compound & symmetry & system & functional & remark & result & experimental value \\
\hline
InP3O9 & Cc & - & HSE & - & computed E_g (direct) 6.62 eV; computed SOC-corrected band gap 6.62 eV & InP3O9 (phase not stated): band gap = 5.6 eV \\
Ca3Al3TaSi2O14 & P321 & - & r²SCAN & - & κ_lat along the a axis at 300 K from the phonon Boltzmann equation in r2SCAN 1.61 W/mK; r2SCAN lattice thermal conductivity κ_L in the b direction at 300 K from the phonon Boltzmann equation 1.61 W/mK; lattice thermal conductivity along the c axis at 300 K (BTE, r2SCAN) 1.93 W/mK; mean free path above which phonons carry half of the heat at 300 K (Boltzmann transport, r²SCAN) 1.8 nm; mean κ_lat at 300 K with no phonon–isotope scattering (r2SCAN phonon BTE) 1.73 W/mK; four-phonon scattering fraction for heat-carrying modes at 300 K from the Boltzmann transport equation with r2SCAN 18.9 % & - \\
ordered CdTe0.5Se0.5 & P-4m2 & - & G0W0@r²SCAN, with spin-orbit coupling where it matters, at 300 K & - & hole DOS effective mass (G0W0) 0.46 m0 & - \\
La2Ni3ZnSi4 & P-4m2 & spin-orbit: if heavy & linear response in r²SCAN & - & electron-phonon coupling strength 0.36 & - \\
Ca3CdSn3 & C2/m & - & r²SCAN, with independent particles & - & extinction coefficient k of the film at 193 nm 1.93; real part of the film's complex refractive index at 193 nm 0.93; layer thickness d (OD = 3, λ = 193 nm) 59 nm & - \\
As4S10 & R3c & - & r²SCAN & - & bulk modulus K 4 GPa & - \\
ThMn2Co3 (21-31) surface & P6/mmm & - & r²SCAN & - & E_surf 1.8 J/m² & - \\
CaCrTeO6 & P-31c & - & HSE & - & computed E_g (direct) 2.84 eV; computed SOC-corrected band gap 2.78 eV & - \\
GaAl2P3 & Imm2 & - & r²SCAN & - & formation energy -0.7 eV per atom & - \\
TbCu4Al8 & I4/mmm & - & r²SCAN & - & formation energy -0.3 eV per atom & - \\
Ti2BN & Cmcm & - & r²SCAN & - & net magnetic moment μ 0.0 μB per atom & - \\
Sn3O4 (100) surface & P2_1/c & - & r²SCAN & - & ionization potential (IP) 5.4 eV & - \\
KSrN4 & I4_1/amd & - & r²SCAN+rVV10 & - & plasma frequency ω_p along a 1.71 eV; plasma frequency along the b axis 1.71 eV; Drude plasma frequency for E ∥ c 1.96 eV; max. eigenvalue of the ω_p tensor 1.96 eV & - \\
Dy2MgTiO6 (111) surface & P2_1/c & - & GGA-PBEsol & 4f levels left out & ionization potential (IP) 6.4 eV & - \\
rock-salt CaO & - & - & r²SCAN, quasi-harmonic to first order & - & mean linear thermal expansion coefficient at 300 K from r2SCAN 11.57 ×10⁻⁶ K⁻¹; mean α_L (r²SCAN, 300–1000 K) 13.0 ×10⁻⁶ K⁻¹; r2SCAN Grüneisen parameter γ at 300 K 1.57; r2SCAN thermal pressure coefficient at 300 K 3.94 MPa/K & linear thermal expansion coefficient = 13 10⁻⁶/K (ceramic, 293 to 1273 K), Grüneisen parameter = 1.31 \\
Mg2Si2Sb3P (101) surface & C2 & - & r²SCAN & - & E_surf 0.6 J/m² & - \\